Calculated properties

| Compound | Space group | System | Method | Spread of the absorption onset energy E_onset between polarisations [eV] | abs. coeff. (589 nm) [per μm] | Maximum theoretical power conversion efficiency (PCE) of a solar absorber layer 500 nm thick [%] | Independent-particle electronic dielectric constant | Vd |
|---|---|---|---|---|---|---|---|---|
| SrICl | Pnma, no. 62 | gap: HSE06, wavelength: 589, thickness: 500 | r2SCAN+rVV10 with independent particles and HSE06's gap | 0.20 | 0.00 | 0.0 | 3.39 | 29.9 |
| stetindite (CeSiO4) | - | gap: HSE06, wavelength: 589, thickness: 500 | r2SCAN with independent particles and HSE06's gap | 0.00 | 0.00 | 1.7 | 4.29 | 10.6 |